Calculated properties

Within r2SCAN, Ca₂BeN₂ (calcium beryllium nitride) (space group I4/mmm) (constrained to the Sr₂BeN₂ lattice) (remark: doubtful) is found to have a static dielectric constant of 38. Within r2SCAN+D3(BJ), K₂YBiS₄ (potassium yttrium bismuth sulfide) (space group P2/m) is found to have a static dielectric constant of 19. BaCa₈AsP₅ (space group P1) was studied in r2SCAN, where its static dielectric constant equals 15. Within PBEsol, Rb2PdAsP (space group P21/m) (+2.4% biaxial strain in the (001) plane) (remark: doubtful) is found to have a static dielectric constant of 13. Within PBEsol, YInGa₂N₄ (yttrium indium gallium nitride) (space group P3m1) (remark: doubtful) is found to have a static dielectric constant of 13. Within r2SCAN, FrLuO₂ (francium lutetium oxide) (space group P6₃/mmc) is found to have a static dielectric constant of 19. Within r2SCAN, sodium yttrium oxide (space group P6₃/mmc) (ε_[11-20] = -1%, uniaxial) is found to have a static dielectric constant of 14. scandium sesquioxide (space group C2/m) was studied in r2SCAN, where its static dielectric constant equals 19. When Sc2O3 (Ia-3) is measured, the static permittivity is 14.5. Cu3PS4 (space group Pmn21) (+1.6% biaxial strain in the (001) plane, other dimensions held) was studied in r2SCAN (remark: doubtful), where its static dielectric constant equals 10. Within PBEsol, CsMg₄PAs₂ (space group P4/mmm) ((100) in-plane biaxial strain of +2%) (remark: doubtful) is found to have a static dielectric constant of 15. MgPbHg₂S₄ (magnesium lead mercury sulfide) (space group I-42m) was studied in PBEsol, where its static dielectric constant equals 15. Within PBEsol, dimagnesium titanate (space group P-3m1) is found to have a static dielectric constant of 10. Experimentally, Mg2TiO4 (Fd-3m) has a static permittivity of 16 (ceramic).